Li₂CrTiSe₄ in P2/m; r2SCAN meta-GGA; states at the Fermi level 0.28 per eV per atom
C₇H₈CuIN₂O in P1̄; r2SCAN + spin-orbit coupling; valence spin splitting 0.00 meV; valence spin splitting coefficient α 0.00 eV Å; conduction spin splitting 0.00 meV; conduction spin splitting coefficient α 0.00 eV Å
C16H6CoN10 in P21/c; r2SCAN+rVV10; electron effective mass 23.00 m_e
Na₃CuSnSe₄ in P2₁/c; r2SCAN+rVV10; electrons per atom (filled shells, Cu 3d) 9.8; band centre from the valence band top (filled shells, Cu 3d) -1.32 eV; electrons per atom (filled shells, Sn 5s) 1.3; band centre from the valence band top (filled shells, Sn 5s) -8.43 eV; electrons per atom (filled shells, Sn 5p) 2.1; electrons per atom (filled shells, Se 4p) 4.9
SrBiRuO₆ in P3̄1c; r2SCAN meta-GGA; gap slope with pressure -0.5 meV/GPa; theoretical gap slope with log volume 0.04 eV; theoretical least direct gap slope with log volume -0.46 eV; log moment slope with log volume 0.04; hydrostatic bulk modulus 81.3 GPa
Mg₂Ru₅GaP₂ in P4/mbm; r2SCAN meta-GGA; mean Bader basin volume (Mg) 5.5 Å³; mean Bader basin volume (Ru) 18.7 Å³; mean Bader basin volume (Ga) 12.6 Å³; mean Bader basin volume (P) 12.7 Å³
C₁₂H₁₅ClO₃ in P2₁; r2SCAN+rVV10; field gradient Vzz (Cl) 36.7 ×10²¹ V/m²; field gradient's asymmetry (Cl) 0.06; quadrupole coupling size (Cl) 72.5 MHz; highest NQR line (Cl) 36.3 MHz
PaGeO₄Br in C2/m; r2SCAN meta-GGA; volume 17 Å³/atom
Zr3CdH in Pm-3m; r2SCAN meta-GGA; field gradient Vzz (Zr) -0.14 ×10²¹ V/m²; field gradient's asymmetry (Zr) 0.00; quadrupole coupling size (Zr) 0.601 MHz; highest NQR line (Zr) 0.180 MHz; field gradient Vzz (Cd) 0.00 ×10²¹ V/m²; field gradient Vzz (H) 0.00 ×10²¹ V/m²
AuSnPSe₃ in P1̄; r2SCAN+rVV10; theoretical band gap 0.7 eV
AcZrAsO₂ in Cmcm; r2SCAN meta-GGA; sunlight absorbed by an opaque piece 73 %; daylight through a 10 nm film 66 %; width of hyperbolic range 0.00 eV; mean interband ε2 from 800 to 2500 nm 6.3
La₂Pt₄ZnGe₃ in P4̄m2; r2SCAN meta-GGA; absorption of a small sphere in water (400 to 700 nm) 20 μm²/μm³; absorption of a small sphere in water (700 to 1350 nm) 7.3 μm²/μm³
YSc3Ga4 in P4/mmm; r2SCAN meta-GGA; shear modulus 34.7 GPa; Young's modulus 90.9 GPa; Poisson ratio 0.31; density 5.31 g/cm³; hydrostatic bulk modulus 78.8 GPa; universal anisotropy index 4.2
GeTe in P3m1; r2SCAN+rVV10; plasma frequency 1.33 eV; rms Fermi velocity 4.47 ×10⁵ m/s; resistivity times mean free path 128 ×10⁻¹⁶ Ω m²; lowest plasma frequency 1.28 eV; highest plasma frequency 1.41 eV; resistivity times mean free path along best axis 115 ×10⁻¹⁶ Ω m²
CeTiGe in I4/mmm; r2SCAN meta-GGA; magnetic moment 1.0 μB/atom
CsUO₃ in Pm3̄m; r2SCAN+U; mean Bader charge (Cs) 0.82 e; mean Bader charge (U) 2.83 e; mean Bader charge (O) -1.22 e
Ti₃Co₄Sn in P4/mmm; r2SCAN meta-GGA; states at the Fermi level per eV per atom of its element (Ti 3d) 0.65; states at the Fermi level per eV per atom of its element (Co 3d) 0.15; states at the Fermi level per eV per atom of its element (Sn 5s) 0.010; states at the Fermi level per eV per atom of its element (Sn 5p) 0.10
CaYCuAg in F4̄3m; r2SCAN meta-GGA; mean Bader basin volume (Ca) 14.0 Å³; mean Bader basin volume (Y) 17.9 Å³; mean Bader basin volume (Cu) 27.4 Å³; mean Bader basin volume (Ag) 31.2 Å³
Pt₂Ag₂B in P4/mbm; r2SCAN meta-GGA; volume 15 Å³/atom
ordered RbI₀.₂₅Br₀.₇₅ in Cmmm; r2SCAN+rVV10; energy above hull 10 meV/atom; cohesive energy 3.06 eV/atom; density 3.48 g/cm³; formation energy with spin-orbit coupling -1.901 eV/atom
Sn4Te3S in R-3m; HSE06 hybrid DFT; theoretical band gap with spin-orbit coupling 0.00 eV
ZrCuSn2 in P4/nmm; r2SCAN meta-GGA; states at the Fermi level 0.49 per eV per atom
HfTeSe in P21/m; r2SCAN+rVV10; interband ε2 (3 eV) 4.5; interband ε2 (5 eV) 9.1
MgCr₂Se₄ in Fd3̄m; r2SCAN meta-GGA; mean Bader basin volume (Mg) 6.9 Å³; mean Bader basin volume (Cr) 10.9 Å³; mean Bader basin volume (Se) 31.3 Å³
CaIn₂GaSn in Cmcm; r2SCAN meta-GGA; plasma frequency 5.79 eV; rms Fermi velocity 8.84 ×10⁵ m/s; resistivity times mean free path 14.0 ×10⁻¹⁶ Ω m²; lowest plasma frequency 4.79 eV; highest plasma frequency 6.57 eV; resistivity times mean free path along best axis 12.1 ×10⁻¹⁶ Ω m²
C18H26F12HgN2P2S2 in P-1; r2SCAN+rVV10; energy above hull 110 meV/atom; cohesive energy 4.44 eV/atom; density 2.24 g/cm³; formation energy with spin-orbit coupling -0.728 eV/atom
Li₂Pd(OH)₆·2H₂O in P2₁/c; r2SCAN+rVV10 shifted to the HSE06 gap; refractive index at long wavelengths 1.78; electronic permittivity 3.18; refractive index at 589 nm 1.83; birefringence at long wavelengths 0.061; birefringence at 589 nm 0.073; Abbe number 25
Zr₃NiIrPtAl₃ in P6̄; r2SCAN meta-GGA; quadrupole coupling size (Ni) 13.6 MHz; highest NQR line (Ni) 6.79 MHz; field gradient Vzz (Al) 0.89 ×10²¹ V/m²; field gradient's asymmetry (Al) 0.72; quadrupole coupling size (Al) 3.15 MHz; highest NQR line (Al) 0.873 MHz
Rb2NaInF6 in Fm-3m; r2SCAN meta-GGA; field gradient Vzz (Rb) 0.00 ×10²¹ V/m²; field gradient Vzz (Na) 0.00 ×10²¹ V/m²; field gradient Vzz (In) 0.00 ×10²¹ V/m²; field gradient Vzz (F) 6.94 ×10²¹ V/m²; field gradient's asymmetry (F) 0.00
SrAg6In6 in Immm; r2SCAN meta-GGA; plasma frequency 4.87 eV; rms Fermi velocity 7.68 ×10⁵ m/s; resistivity times mean free path 17.2 ×10⁻¹⁶ Ω m²; lowest plasma frequency 4.37 eV; highest plasma frequency 5.45 eV; resistivity times mean free path along best axis 14.3 ×10⁻¹⁶ Ω m²
Ca₂MnPd₃As₄ in P4̄m2; r2SCAN meta-GGA; field gradient Vzz (Ca) 0.99 ×10²¹ V/m²; field gradient's asymmetry (Ca) 0.04; quadrupole coupling size (Ca) 0.972 MHz; highest NQR line (Ca) 0.208 MHz; field gradient Vzz (Mn) 0.22 ×10²¹ V/m²; field gradient's asymmetry (Mn) 0.38
BaYBr₄ in C2/c; r2SCAN+rVV10; mean Bader charge (Ba) 1.56 e; mean Bader charge (Y) 1.56 e; mean Bader charge (Br) -0.78 e